DFT results

Formula  Space group  Case  Functional  Remark  Result
an N vacancy in a stack of amorphous ZrO2 between TiN(001) electrodes with 5.2 more O per nm²  -  4.3 Å inside the electrode from interface 1, at a site bonded to 6 Ti, 8.6×10¹³ per cm²  DFT-PBEsol  one site in one model; not checked against measurements  formation energy at the electrode's Fermi level (against N2 molecules) 2.95 eV
Ru  P6_3/mmc  free-standing [0001] NW (diameter 0.99 nm), periodic cell containing 24 atoms  DFT-r2SCAN  -  share of the bulk's bonds lost in the ideal cut (bonds of up to 3.17 Å) 25 %; share of undercoordinated atoms in the ideal cut 75 %
polar dissociation of an isolated SbFBr2 molecule to SbFBr⁺ and Br⁻ by electron impact  -  -  r²SCAN-D4//ωB97X-D3(BJ)  not checked against measurements  thermochemical threshold energy at 0 K 7.98 eV
vapor-phase ligand metathesis of IrH(CO)4 with Al(CH3)3 giving Ir(CH3)(CO)4 and AlH(CH3)2  -  -  ωB97X-D3(BJ)  -  activation entropy at 298 K and 1 bar (from separated reactants, singlet path) -175.1 J/(mol K); zero-point contribution to the activation enthalpy (from separated reactants, singlet path) 0.9 kJ/mol
ScBr2(ads) → ScBr(ads) + Br(ads) on Al3Sc(111) with mixed Al/Sc termination  -  -  RPBE//rev-vdW-DF2  -  activation barrier from the adsorbed reactant 0.94 eV
clean α-Al2O3(0001)  -  surface O atom (bonded to 3 Al, and to Zr of the adsorbate; 0.1 Å below the adsorbate-free surface's top heavy atom; one of 3 alike) beside reacted ZrCp(NMe2)3 (split into C6H18N3Zr (on Al and O) and C5H5 (on Al)), at a coverage of 0.73/nm²  HSE06 ΔSCF on r²SCAN+rVV10 geometries  its lab check passed, but had no case like this; other products may be lower  core-level O 1s binding energy (from the vacuum level of the adsorbate-free surface, calibrated to one measured line) 535.87 eV; core-level O 1s binding-energy shift (relative to the substrate's own line) 0.63 eV
Pca2₁ ZrO2 with 6.25% Sc on cation sites, compensated by vacancies on 1.56% of O sites  -  (001)-oriented film, ε = +1% (biaxial), one Zr30Sc2O63 special quasirandom structure, monodomain, x1 along the long cell axis, x3 along P referenced to fluorite  DFT-PBEsol  not checked against measurements  elastic constant C44 74 GPa; elastic constant C55 70 GPa; elastic constant C66 100 GPa
otherwise H-covered 4H-SiC(000-1)  -  reaction NH2* → NH* + H* (decomposition of an adsorbed fragment; the group's H moves to a surface C atom that is two bonds from its site) at two neighbouring top atoms (C-NH2 and bare C), 0.98 nm² cell  HSE06-D3(BJ)//r²SCAN+rVV10 with a CCSD(T) cluster correction  not checked against measurements  reaction energy -0.34 eV